Computed values

Compound & Space group & System & Theory & Remark & Surface formation energy [J/m^2] \\
\hline
MgBi2Te4(211) & Fd-3m & - & r²SCAN+rVV10 & - & 0.4 \\
Al2ZnMgAs2Te2(001) & P-421m & - & DFT-r2SCAN & may be polar & 1.0 \\
Zn4Rh3(14-50) & R-3 & - & DFT-r2SCAN & - & 1.8 \\
Sc4Au3AgO8(10-11) & R-3m & - & DFT-PBEsol & - & 0.8 \\
Sc2ON(101) & I41/amd & - & DFT-r2SCAN & - & 1.8 \\
MnAs(10-13) & P63/mmc & - & DFT-r2SCAN & - & 0.9 \\
HgMg23N16(010) & P1 & - & DFT-r2SCAN & - & 1.5 \\
Ta2TiN2(01-15) & R-3m & - & DFT-r2SCAN & - & 1.9 \\
Ca3NF3 & Pm-3m & (100) surface & r²SCAN+rVV10 & - & 0.7 \\
Sn3MnO8(120) & Pmmm & - & r²SCAN+rVV10 & may be polar & 1.9 \\
Ga4Ni3(0001) & R-3m & nonmagnetic calculation & DFT-r2SCAN & - & 1.4 \\
double perovskite Ca3TeO6(001) & - & - & DFT-r2SCAN & - & 1.3 \\